1. Zn3RhY2 in Cm, #8: DFT-r2SCAN Re εr at 633 nm wavelength -8.2, imaginary part of the dielectric function at 633 nm 17
2. Au4Ag2CaGe in R-3m, #166: DFT-r2SCAN Re εr at 633 nm wavelength -15, imaginary part of the dielectric function at 633 nm 21
3. AlNi9Sb2 in P4/mmm, #123: DFT-r2SCAN Re εr at 633 nm wavelength -13, imaginary part of the dielectric function at 633 nm 24
4. CuAsTeO6 in P-31c, #163: r2SCAN+U Re εr at 633 nm wavelength 4.9, imaginary part of the dielectric function at 633 nm 1.9